First-principles data

gallium replacing silicon at site 1 (surrounded by 1 Ge and 3 Si) in atomic layer 2 of sample 4 of an amorphous Ti0.33(Si,Ge)0.67 contact on Si0.5Ge0.5 was studied in HSE06 + SOC, where its E_seg relative to the bulk equals -0.97 eV and its ΦBn shift equals 0.254 eV. Within CCSD(T) at the basis limit, Al(CH3) insertion into H3Si-OH is found to have a complex binding energy of 26.78 kJ/mol, a barrier to insertion of 9.79 kJ/mol and a reaction energy E_rxn of -167.31 kJ/mol. Within HSE06 + SOC, Sb for Ge in plane 4 (site 6, with 2 Ge and 2 Si as neighbours) at a contact of amorphous Ti0.50(Si,Ge)0.50 on Si0.5Ge0.5, wide sample 6 is found to have an E_seg relative to the bulk of -0.85 eV and a ΦBn shift of -0.508 eV. oxygen on a monolayer of Ir on Tc on Ir(111) at +2% strain was studied in r2SCAN (VASP, free layers: 2, k points: 12, layers: 4, spin orbit: True), where its O chemisorption energy at 1/4 ML equals -1.81 eV and its frequency of the oxygen vibration normal to the surface at 1/4 ML coverage equals 489 cm^-1. Within r2SCAN (VASP, relaxed), P substituting for Si in plane 4 (site 2, 4 Si neighbors) at the a-Co0.50Si0.50/Si interface, sample 1 is found to have an E_seg relative to the bulk of -0.61 eV, a ΦBn shift of -0.570 eV and a V_doped − V_undoped of -1.22 Å3. O2 on a monolayer of Pt on Ru(0001), bare was studied in HSE06 (our DFT code, layers: 4, spin orbit: False), where its Ea for O2 dissociation equals 1.9 eV, its O2 adsorption energy (dissociative) equals 0.18 eV and its work function prior to adsorption of O2 equals 5.57 eV. Within r2SCAN (our DFT code, on a learned potential's structure, coarse mesh), a Σ3 twist (110) grain boundary in Mo with O in hole 1 is found to have a mean segregation energy ΔE_seg per point defect of -1.47 eV. Within MP2 (Psi4), the formation of H3Si–Al(OH)–F by insertion of Al(OH) into H3Si–F is found to have a complex binding energy of 8.72 kJ/mol. a Σ = 5 (310) CSL boundary in Cu containing a monovacancy at the site of large atomic volume was studied in r2SCAN (CP2K, on a learned potential's structure, mesh ang: 28, transmission mesh ang: 130), where its area-specific resistance (ASR) equals 0.355 fΩ m². O/Os(1 ML)/Ir/Pt(111) (ε = +8.95%) was studied in the mean of r2SCAN and BEEF-vdW (remark: a layer is far from its own lattice), where its O chemisorption energy at 1/4 ML equals -3.72 eV, its frequency of the oxygen vibration normal to the surface at 1/4 ML coverage equals 339 cm^-1 and its ΔE_swap of the top two layers with O adsorbed equals -0.095 eV per atom. the a-Ni0.50(Si,Ge)0.50/Si0.5Ge0.5 junction (sample 2) with one Ge atom of the amorphous film (site 1, next to 4 Ni and 2 Si) replaced by Sn was studied in a tunnelling model on HSE06 + SOC, where its log₁₀[ρc/(Ω cm²)] equals -8.61. the Ir Σ5(210) grain boundary with B at interstitial site 1 was studied in r2SCAN (CP2K, on a learned potential's structure, mesh ang: 28, transmission mesh ang: 130), where its area-specific resistance (ASR) equals 0.505 fΩ m². O on the Ru(0001) surface under +2% strain following a 30 L O2 exposure at 400 K was studied in kinetic Monte Carlo on BEEF-vdW (VASP), where its oxygen surface coverage equals 0.74 ML. the W Σ5(310) grain boundary with P at interstitial site 3 was studied in r2SCAN meta-GGA, where its mean segregation energy ΔE_seg per point defect equals -3.12 eV, its grain boundary energy (GBE) equals -0.75 J/m2 and its excess volume per unit area equals 0.733 Å. the second configuration of the Rh Σ19(331) GB with interstitial H at site 2 and O substituted at the compressed site, in a 3-fold supercell was studied in PET-MAD (a learned potential, grain ang: 18, relaxed ang: 12), where its mean segregation energy ΔE_seg per point defect equals -0.0400 eV, its grain boundary energy (GBE) equals 1.34 J/m2 and its excess volume per unit area equals 0.653 Å. oxygen adsorbed on Ti(0001) after dosing 100 L O2 at 300 K was studied in the mean of r2SCAN and BEEF-vdW (remark: a bulk oxide is more stable), where its adsorption energy of the last O atoms added equals -4.48 eV and its mean ΔE_ads per adsorbed O atom equals -5.48 eV.